Within GGA-PBEsol, SrB2PtO6 (space group No. 148) (under biaxial strain of -2.4% in the (0001) plane) is found to have a volume of 11.3 Å³/atom.